Calculated properties

monoclinic KEuPS4 (P2_1/m) | r²SCAN+rVV10 | P–S nearest-neighbor distance: 2.03 Å | Eu–S nearest-neighbor distance: 2.93 Å | K–S nearest-neighbor distance: 3.24 Å